DFT results

monoclinic Cl2 F1 O1 P1 (P2₁/c) by r²SCAN + SOC => bandgap (r2SCAN, SOC included) 5.82 eV
orthorhombic Ag2 Ga1 S4 Sb1 (Pmn2₁) by r²SCAN + SOC => bandgap (r2SCAN, SOC included) 1.44 eV
tetragonal Br3 O2 Rb7 (I4/mmm) by r²SCAN + SOC => bandgap (r2SCAN, SOC included) 0.92 eV
triclinic C₇H₁₅N₃O₆ (P1) by r²SCAN + SOC => bandgap (r2SCAN, SOC included) 5.01 eV
orthorhombic In1 Li1 Mg1 O3 (Imm2) by r²SCAN + SOC => bandgap (r2SCAN, SOC included) 3.31 eV
monoclinic C₆H₄ClIO (P2₁/c) by r²SCAN + SOC => bandgap (r2SCAN, SOC included) 3.49 eV
BaSnSiS4 (P21/m) by r²SCAN + SOC => bandgap (r2SCAN, SOC included) 2.07 eV
monoclinic P4 Sr1 (P2₁/c) by r²SCAN + SOC => bandgap (r2SCAN, SOC included) 0.38 eV
PtSnO4 (Cmmm) by r²SCAN + SOC => bandgap (r2SCAN, SOC included) 0.44 eV
triclinic Bi1 Li2 S3 (P1̄) by r²SCAN + SOC => bandgap (r2SCAN, SOC included) 1.34 eV
orthorhombic Ba1 Ni1 S4 Sc2 (Cmcm) by r²SCAN + SOC => bandgap (r2SCAN, SOC included) 0.13 eV
C14H8Br2O2 (P21212) by r²SCAN + SOC => bandgap (r2SCAN, SOC included) 2.35 eV
Na2Lu(CO3)(PO4) (P21/m) by r²SCAN + SOC => bandgap (r2SCAN, SOC included) 5.13 eV
monoclinic Sb2 Te5 (C2/m) by r²SCAN + SOC => bandgap (r2SCAN, SOC included) 0.31 eV
C8H6Br2HgN4 (P21/c) by r²SCAN + SOC => bandgap (r2SCAN, SOC included) 2.18 eV
triclinic C₁₅H₁₀BrClO₂S (P1̄) by r²SCAN + SOC => bandgap (r2SCAN, SOC included) 3.60 eV
rhombohedral Bi1 Na4 S8 Sc3 (R3̄m) by r²SCAN + SOC => bandgap (r2SCAN, SOC included) 1.98 eV
triclinic C₉H₂₃N₃Si (P1̄) by r²SCAN + SOC => bandgap (r2SCAN, SOC included) 4.46 eV
triclinic C₄₄H₃₂ (P1̄) by r²SCAN + SOC => bandgap (r2SCAN, SOC included) 1.04 eV
cubic ordered Cs₀.₈₇₅Na₀.₁₂₅Si (Pa3̄) by r²SCAN + SOC => bandgap (r2SCAN, SOC included) 1.89 eV
triclinic C₁₂H₁₆BrNO₃ (P1̄) by r²SCAN + SOC => bandgap (r2SCAN, SOC included) 3.87 eV
monoclinic Br1 Cl1 Cu2 I1 K1 (P2₁/m) by r²SCAN + SOC => bandgap (r2SCAN, SOC included) 2.38 eV
RhAsCl2 (P3m1) by r²SCAN + SOC => bandgap (r2SCAN, SOC included) 1.55 eV
RbLiAgBr3 (P21/m) by r²SCAN + SOC => bandgap (r2SCAN, SOC included) 3.10 eV